Calculated properties

gallium nitride, S–Li complex ($\mathrm{S_{N}}$–$\mathrm{Li_{Ga}}$) | r2SCAN | relative energy of the most stable configuration found at 3.23 Å separation (q = -1, closest pair set to zero) 0.73 eV | relative energy of the most stable configuration found at 3.73 Å separation (q = -1, closest pair set to zero) 0.89 eV | relative energy of the most stable configuration found at 3.74 Å separation (q = -1, closest pair set to zero) 0.92 eV | relative energy of the most stable configuration found at 4.54 Å separation (q = -1, closest pair set to zero) 0.93 eV